compound & symmetry & functional & enthalpy of formation [eV/atom] \\
\hline
CaZn2P2 & P-3m1 & DFT-r2SCAN & -0.85 \\